Computed values

r²SCAN predicts that La2ON [R-3m] has a density of 7.19 g/cm³, an energy above competing phases of -12 meV/atom, a cohesive energy of 6.25 eV/atom and a states at Fermi level of 0.30 per eV per atom.
r2SCAN+rVV10 gives PdTe5 [P2/m] a density of 7.22 g/cm³, an energy above competing phases of 29 meV/atom, a cohesive energy of 2.95 eV/atom and a states at Fermi level of 0.38 per eV per atom.
r2SCAN+rVV10 predicts that hexagonal antiperovskite Ba3SbN [P63/mmc] has a density of 5.59 g/cm³, an energy above competing phases of -138 meV/atom and a cohesive energy of 3.99 eV/atom.
r²SCAN gives Zr2Cu [I4/mmm] a density of 7.05 g/cm³, an energy above competing phases of -25 meV/atom, a cohesive energy of 5.22 eV/atom and a states at Fermi level of 0.53 per eV per atom.
r²SCAN predicts that ordered Hf0.5Ti0.5B2 [P6/mmm] has a density of 8.11 g/cm³, an energy above competing phases of 12 meV/atom, a cohesive energy of 7.05 eV/atom and a states at Fermi level of 0.11 per eV per atom.
r²SCAN predicts that ordered Ta0.5Nb0.5C [R-3m] has a density of 11.06 g/cm³, an energy above competing phases of 18 meV/atom, a cohesive energy of 8.05 eV/atom and a states at Fermi level of 0.33 per eV per atom.
r²SCAN gives TlDy3Te2 [Immm] a density of 8.94 g/cm³, an energy above competing phases of -7 meV/atom and a states at Fermi level of 0.24 per eV per atom.
r²SCAN predicts that LiCu6 [R-3] has a density of 7.99 g/cm³, an energy above competing phases of 9 meV/atom, a cohesive energy of 3.57 eV/atom and a states at Fermi level of 0.28 per eV per atom.